Calculated properties

Calculations on rhombohedral gold bismuth sulfide AuBiS$_{2}$ (No. 166) ((0001)-plane biaxial strain: +1.5%) with DFT-HSE06 (remark: without LO-TO splitting) yield a top optical phonon of 386 cm-1.

With DFT-PBEsol, we obtain for cubic CsLiSeO$_{4}$ (No. 216) (remark: without LO-TO splitting) a top optical phonon of 886 cm-1.

Calculations on cubic titanium aluminum carbide Ti$_{3}$AlC (No. 221) with SevenNet-l3i5 (machine-learned potential) (remark: without LO-TO splitting) yield a top optical phonon of 597 cm-1.

With DFT-HSE06, we obtain for cubic NaRa$_{2}$O$_{6}$Br (No. 225) ((001)-plane biaxial strain: -0.5%) (remark: without LO-TO splitting) a top optical phonon of 672 cm-1.